Computed values

r²SCAN+rVV10 gives a two-dimensional (2D) nanosheet of ordered MoTe$_{0.5}$S$_{1.5}$ [Cm] (layer number N = 1) (remark: doubtful) an E$_{vac}$ − E$_{CBM}$ of 3.6 eV.
PBE+D3(BJ) predicts that a (11-20)-oriented surface of ordered Ga$_{0.5}$Al$_{1.5}$O$_3$ [R-3] (4.8 Å thick film) has an E$_{vac}$ − E$_{CBM}$ of 4.0 eV.
LDA gives a (0 1 0)-oriented surface of ordered Mg$_{0.25}$Zn$_{0.75}$O [Cm] (8.1 Å thick film) an E$_{vac}$ − E$_{CBM}$ of 4.6 eV.
r²SCAN+D4 predicts that a two-dimensional (2D) nanosheet of ordered H$_2$Mg$_{0.5}$Cd$_{0.5}$O$_2$ [C2/m] (2-layer-thick film) has an E$_{vac}$ − E$_{CBM}$ of 1.2 eV.